Computed values

Within ωB97M-V//ωB97X-D3(BJ), gaseous SiH2(iPr) (name: dihydrido(isopropyl)silicon) is found to have a Si 3p component of the MO emptied upon vertical ionization of 76 %, a Si 3s component of the MO emptied upon vertical ionization of 9 %, a H 1s component of the MO emptied upon vertical ionization of 8 %, a C 2p component of the MO emptied upon vertical ionization of 5 % and a root-mean-square (RMS) radius of the orbital from which the electron is removed in vertical ionization of 1.6 Å. Within ωB97M-V//ωB97X-D3(BJ), gaseous SiMe(SH) (name: methyl(sulfanyl)silicon) is found to have a Si 3p component of the MO emptied upon vertical ionization of 41 %, a Si 3s component of the MO emptied upon vertical ionization of 27 %, a S 3p component of the MO emptied upon vertical ionization of 14 %, a C 2p component of the MO emptied upon vertical ionization of 9 %, a fraction of the orbital vacated by vertical ionization not spanned by the occupied free-atom shells of 4 % and a root-mean-square (RMS) radius of the orbital from which the electron is removed in vertical ionization of 1.8 Å. gaseous Si(tBu)F2 (name: (tert-butyl)difluorosilicon) was studied in ωB97M-V//ωB97X-D3(BJ), where its Si 3p component of the MO emptied upon vertical ionization equals 44 %, its Si 3s component of the MO emptied upon vertical ionization equals 18 %, its C 2p component of the MO emptied upon vertical ionization equals 17 %, its F 2p component of the MO emptied upon vertical ionization equals 10 %, its fraction of the orbital vacated by vertical ionization not spanned by the occupied free-atom shells equals 5 % and its root-mean-square (RMS) radius of the orbital from which the electron is removed in vertical ionization equals 1.8 Å. Within ωB97M-V//ωB97X-D3(BJ), gaseous Sc(SiH3)Cl2 (name: dichloro(silyl)scandium) is found to have a Si 3p component of the MO emptied upon vertical ionization of 60 %, a Sc 3d component of the MO emptied upon vertical ionization of 11 %, a H 1s component of the MO emptied upon vertical ionization of 10 %, a Sc 4s component of the MO emptied upon vertical ionization of 7 %, a fraction of the orbital vacated by vertical ionization not spanned by the occupied free-atom shells of 7 % and a root-mean-square (RMS) radius of the orbital from which the electron is removed in vertical ionization of 1.7 Å. Within ωB97M-V//ωB97X-D3(BJ), gaseous SiH2Me (name: dihydrido(methyl)silicon) is found to have a Si 3p component of the MO emptied upon vertical ionization of 76 %, a Si 3s component of the MO emptied upon vertical ionization of 10 %, a H 1s component of the MO emptied upon vertical ionization of 8 % and a root-mean-square (RMS) radius of the orbital from which the electron is removed in vertical ionization of 1.6 Å. Within ωB97M-V//ωB97X-D3(BJ), gaseous SiHClI (name: chloroiodosilyl radical) is found to have a Si 3p component of the MO emptied upon vertical ionization of 43 %, an I 5p component of the MO emptied upon vertical ionization of 21 %, a Si 3s component of the MO emptied upon vertical ionization of 16 %, a Cl 3p component of the MO emptied upon vertical ionization of 11 %, a H 1s component of the MO emptied upon vertical ionization of 5 % and a root-mean-square (RMS) radius of the orbital from which the electron is removed in vertical ionization of 2.0 Å. Within ωB97M-V//ωB97X-D3(BJ), gaseous SiCl(NH3) (name: amminechlorosilicon) is found to have a Si 3p component of the MO emptied upon vertical ionization of 87 %, a Cl 3p component of the MO emptied upon vertical ionization of 9 % and a root-mean-square (RMS) radius of the orbital from which the electron is removed in vertical ionization of 1.8 Å. Within ωB97M-V//ωB97X-D3(BJ), gaseous Si(OH)(OMe)2 (name: hydroxodimethoxosilicon) is found to have a Si 3p component of the MO emptied upon vertical ionization of 30 %, an O 2p component of the MO emptied upon vertical ionization of 30 %, a Si 3s component of the MO emptied upon vertical ionization of 28 %, a fraction of the orbital vacated by vertical ionization not spanned by the occupied free-atom shells of 6 % and a root-mean-square (RMS) radius of the orbital from which the electron is removed in vertical ionization of 1.7 Å.